Within r²SCAN+rVV10, the neutral cesium self-interstitial in Cs2TiSb2 [Ibam, No. 72] (30-atom supercell, referenced to the pure elements) (remark: doubtful: it includes the strain energy of another functional's geometry) is found to have a defect formation energy of -0.2 eV.